Calculated properties

* BN, recoiling B atom, hexagonal BN structure, bonded to 3 N, 192-atom cell at 0 K, at r2SCAN+rVV10's lattice, kicked along [0.82 0.18 -1 0.92], 69° from pointing at a bonded neighbour, on a line that passes 0.7 Å from the B atom 4.3 Å ahead, one trajectory after a recoil of 35.7 eV: r²SCAN molecular dynamics time of maximum potential energy 35.1 fs, distance of the primary knock-on atom (PKA) from its initial position when the potential energy is highest 4.15 Å, minimum B–B pair separation r$_{min}$ attained in the simulation box 1.24 Å, shortest B-N interatomic distance in the supercell during the trajectory 1.14 Å, minimum N–N pair separation r$_{min}$ attained in the simulation box 2.08 Å
* aluminum antimonide (AlSb) (F$\bar{4}$3m, No. 216), knocked-on aluminum atom, one simulation of a primary knock-on atom with 4 bonds to antimony, 0 K cell of 144 atoms, launched with 24.8 eV roughly 3° off [$\bar{1}$$\bar{1}$$\bar{1}$] and 68° from head-on toward a bonded neighbor, launch line passing 2.3 Å from the antimony atom 4.6 Å ahead: r²SCAN molecular dynamics time of maximum potential energy 57.7 fs, distance of the primary knock-on atom (PKA) from its initial position when the potential energy is highest 6.51 Å, minimum Al–Al pair separation r$_{min}$ attained in the simulation box 2.23 Å, shortest Al-Sb interatomic distance in the supercell during the trajectory 1.60 Å, minimum Sb–Sb pair separation r$_{min}$ attained in the simulation box 2.80 Å